First-principles data

Within DFT (PBE), the tantalum niobium carbide Ta$_{2}$NbC$_{3}$ (P$\bar{3}$m1, trigonal) is found to have a length of lattice vector a of 3.166 angstrom, a unit-cell edge length c of 7.763 angstrom, a density of 12.09 g cm⁻³ and an average nearest-neighbor distance ⟨d$_{NN}$⟩ of 2.232 angstrom.
the titanium niobium vanadium nitride Ti$_{2}$Nb$_{2}$VN$_{5}$ (R3m, rhombohedral) was studied in DFT (LDA), where its length of lattice vector a equals 2.977 angstrom, its unit-cell edge length c equals 36.90 angstrom, its density equals 7.080 g cm⁻³, its average nearest-neighbor distance ⟨d$_{NN}$⟩ equals 2.091 angstrom, its minimum first-shell distance around V equals 2.045 angstrom and its maximum first-shell V–neighbour separation r$_{max}$ equals 2.074 angstrom.
Within DFT (PBEsol), InAlO3 (R32) is found to have a length of lattice vector a of 5.188 angstrom, a unit-cell edge length c of 13.59 angstrom, a density of 5.969 g cm⁻³, an average nearest-neighbor distance ⟨d$_{NN}$⟩ of 1.971 angstrom, a minimum first-shell distance around In of 2.077 angstrom and a maximum first-shell In–neighbour separation r$_{max}$ of 2.283 angstrom.
Within PBE+D3(BJ), MoReS$_{2}$Se$_{2}$ (P$\bar{6}$m2, hexagonal) is found to have a length of lattice vector a of 3.151 angstrom, a unit-cell edge length c of 12.52 angstrom, a density of 7.778 g cm⁻³, an average nearest-neighbor distance ⟨d$_{NN}$⟩ of 2.468 angstrom, a minimum first-shell distance around Mo of 2.403 angstrom and a maximum first-shell Mo–neighbour separation r$_{max}$ of 2.403 angstrom.